First-principles data

Within PBE, Mg2Ta2Os3Pt [P42/mcm] is found to have a volume of 15.8 A^3/atom.